According to r2SCAN+U, Li4CrSbO6 [C2, monoclinic] has a main component Vzz of the EFG tensor at Cr of 0.56 ×10²¹ V/m², a (Vxx − Vyy)/Vzz at the Cr site of 0.11, a magnitude of CQ(Cr) of 2.03 MHz, a highest NQR transition frequency for Cr of 1.01 MHz, a main component Vzz of the EFG tensor at Sb of 2.52 ×10²¹ V/m² and a (Vxx − Vyy)/Vzz at the Sb site of 0.88.

At the r2SCAN level, V2Fe3 [I4/mmm, tetragonal] shows an average atomic basin volume of vanadium from Bader analysis of 10.5 Å^3 and an average atomic basin volume of iron from Bader analysis of 13.7 Å^3.

According to r2SCAN, Y2RuPtAl4 [Amm2, orthorhombic] has an electronic density of states at the Fermi level N(EF) of 0.54 per eV per atom.

According to r2SCAN+U, RbIn2PuI6 [R3, rhombohedral] has a calculated energy gap of 0.99 eV.